Computed values

formula  symmetry  theory  remark  E_f [eV per atom]
ZrNi5B2  Immm  r²SCAN+rVV10  doubtful: it includes the strain energy of another functional's geometry  -0.47
BaMnFeAs2  I-4m2  WC  doubtful: it includes the strain energy of another functional's geometry  -0.49